Computed values

compound	space group	method	formation energy [eV/atom]
LiP4	No. 12	r²SCAN	-0.23
Na2BeTiO4	No. 7	r²SCAN	-2.69
Ti2CN	No. 166	r²SCAN	-1.50
Pt3CuB	No. 161	r²SCAN	-0.19
ZnGeAsP	No. 26	HSE	-0.21
Hf3In4	No. 127	r²SCAN	-0.12
CaHgO2	No. 166	r2SCAN+rVV10	-1.96
RbYSe2	No. 166	r2SCAN+rVV10	-2.04
BaBe2Cl6	No. 1	r2SCAN+rVV10	-2.12
LiCaCd2	No. 225	GGA-PBEsol	-0.24
Ra2NI	No. 164	r2SCAN+rVV10	-1.15
L12 TiIr3	Pm-3m	r²SCAN	-0.78